Compound & Space group & Case & Theory & Remark & Substitution energy [eV] \\
\hline
4Hb-tantalum(IV) selenide & P63/mmc & Au dopant on a Ta site (site 2 of 2), 1 of 12 replaced & r²SCAN+D3(BJ) & - & 4.1 \\
ordered ZnS0.5Se0.5 & Pmm2 & P dopant on a S site (site 1 of 3), 1 of 6 replaced & PBEsol & - & 2.3 \\
MgAu4Zn2Al intermetallic & R-3m & Pb dopant on an Al site, 1 of 4 replaced & MACE-MPA-0 (machine-learned potential) & - & 1.4 \\
Y2Pd4CuGa3 intermetallic & C222 & Ni dopant on a Pd site (site 2 of 3), 1 of 12 replaced & PBEsol & doubtful: it relaxed to a cell whose proportions differ from the given one's by over 8% & 0.7 \\